- SnZnPSb (Cc), (0 1 0)-oriented surface, 8.4 Å thick film: vdW-DF-C09 E_vac − E_CBM 4.32 eV